DFT results

wurtzite GaN in P63mc, Si on Ga's site next to a vacancy of Ga, charge 0, spin 1, about C1 symmetry, nucleus: Ga with 4 N at 1.92 to 1.95 Å, 1.92 Å from the atom with the most spin / HSE (remark: the ground state is unsure) / quadrupole coupling eQVzz/h of ⁶⁹Ga 11.5 MHz / field-gradient asymmetry η 0.27 / net spin on the atom (in its Voronoi cell) -0.005 electrons / net s spin on the atom (in its PAW sphere) -0.006 electrons / net p spin on the atom (in its PAW sphere) -0.011 electrons / net d spin on the atom (in its PAW sphere) 0.009 electrons